With DFT-HSE06, we obtain for magnesium fluoride (#60) a lattice parameter a of 4.599 Å, a unit-cell parameter b of 5.566 Å and a lattice parameter c of 5.055 Å.